DFT results

A freestanding sheet of monoclinic V$_2$MnBr$_6$ (C2/m) (2 layers) was studied in HSE (remark: not the ground state), where its CBM depth below vacuum equals 2.91 eV.
A (100) slab of tetragonal PbB$_2$Se$_4$ (I422) (14.8 Å film) was studied in HSE, where its CBM depth below vacuum equals 3.72 eV.
Within HSE, neutral S$_{Se}$ in a sheet of ordered PtS$_{1.5}$Se$_{0.5}$ (36-atom cell) (remark: doubtful) is found to have a CBM depth below vacuum of 4.29 eV.
A freestanding sheet of trigonal MnPd$_2$O$_6$ (P-31m) (1 layer) was studied in rVV10, where its CBM depth below vacuum equals 6.67 eV.
Within r²SCAN, a freestanding sheet of ScPS$_4$ is found to have a CBM depth below vacuum of 4.53 eV.
A sheet of MgSnSi2O6 (R3) (1 layer) was studied in LDA (remark: doubtful), where its CBM depth below vacuum equals 0.66 eV.
The (101) surface of Mn2GeSe4 (I-42m) (10.1 Å film) was studied in r²SCAN (remark: not the ground state), where its CBM depth below vacuum equals 4.74 eV.
A sheet of monoclinic GaTe (C2/m) (2 layers) was studied in PBEsol+D3, where its CBM depth below vacuum equals 3.66 eV.
Within MS0, a (100) slab of tetragonal LiAgSO$_4$ (I-4) (10.1 Å film) is found to have a CBM depth below vacuum of 3.59 eV.
Within HISS, the (11-20) surface of In2Al2BAs5 (R3m) (6.0 Å film) is found to have a CBM depth below vacuum of 4.37 eV.
Within N12, a (100) slab of orthorhombic LaYbO$_3$ (Pnma) (12.0 Å film) (remark: 4f levels left out) is found to have a CBM depth below vacuum of 1.84 eV.
A freestanding sheet of tetragonal YbOBr (P4/nmm) (1 layer) was studied in r2SCAN+D3(BJ) (remark: 4f levels left out), where its CBM depth below vacuum equals 2.35 eV.
A freestanding sheet of Sn$_3$S$_2$Se$_4$ was studied in WC, where its CBM depth below vacuum equals 5.20 eV.
A sheet of ScSiSe3 (R-3) (2 layers) was studied in rMS-RPBEl, where its CBM depth below vacuum equals 4.62 eV.
Within r2SCAN+D3(BJ), a (100) slab of tetragonal ordered Cs$_{0.2}$Rb$_{0.8}$Br (I4/mmm) (9.8 Å film) is found to have a CBM depth below vacuum of 1.17 eV.
A (010) slab of monoclinic B$_3$PAsSb (Cm) (6.8 Å film) was studied in MS1, where its CBM depth below vacuum equals 4.62 eV.
A (101) slab of tetragonal GdNbO$_4$ (4.7 Å film) was studied in r2SCAN+SOC, where its CBM depth below vacuum equals 1.70 eV.
Within rev-vdW-DF2, a freestanding sheet of monoclinic NaH$_2$I (P2$_1$/m) (2 layers) is found to have a CBM depth below vacuum of 1.63 eV.
A (11-20) slab of trigonal Cs$_3$F$_2$Cl (P-3m1) (11.0 Å film) was studied in r²SCAN, where its CBM depth below vacuum equals 0.58 eV.
A (11-20) slab of trigonal LiLuSTe (P3m1) (12.2 Å film) was studied in LDA, where its CBM depth below vacuum equals 3.47 eV.
Within r2SCAN+D3(BJ)-ATM, a (110) slab of orthorhombic BaCaCdAs$_2$ (Cmc2$_1$) (8.6 Å film) is found to have a CBM depth below vacuum of 2.03 eV.
Within HSE, a (11-20) slab of trigonal TlCdCrCl$_6$ (P312) (13.0 Å film) is found to have a CBM depth below vacuum of 4.96 eV.
Within HSE, a (11-20) slab of hexagonal SrAuAs (P6$_3$/mmc) (8.9 Å film) is found to have a CBM depth below vacuum of 3.05 eV.
A (10-10) slab of rhombohedral AuAlS$_2$ (R-3m) (10.2 Å film) was studied in TASK, where its CBM depth below vacuum equals 5.78 eV.
A (100) slab of monoclinic CaMnF$_6$ (C2/m) (11.7 Å film) was studied in HSEsol, where its CBM depth below vacuum equals 5.59 eV.
Within LAK, a (11-20) slab of trigonal LiGeBiTe$_3$ (P3m1) (4.3 Å film) is found to have a CBM depth below vacuum of 3.37 eV.
Within LDA, the (100) surface of MgC2 (P42/mnm) (15.7 Å film) is found to have a CBM depth below vacuum of 4.44 eV.
Within rev-vdW-DF2, a (10-10) slab of trigonal NaRhS$_2$ (P-3m1) (9.3 Å film) is found to have a CBM depth below vacuum of 4.76 eV.
A (001) slab of monoclinic Hg$_3$ZrSe$_2$Br$_6$ (P2$_1$/c) (20.3 Å film) was studied in r²SCAN, where its CBM depth below vacuum equals 4.53 eV.
A (100) slab of tetragonal AgCu$_2$PSe$_4$ (I-42m) (14.3 Å film) was studied in N12-SX, where its CBM depth below vacuum equals 4.00 eV.
Within GGA-PBEsol, the (001) surface of ZnGeO3 (Pnma) (10.0 Å film) is found to have a CBM depth below vacuum of 5.72 eV.
Within MS0, a (010) slab of monoclinic Cs$_2$WO$_2$F$_4$ (C2/m) (12.3 Å film) is found to have a CBM depth below vacuum of 3.07 eV.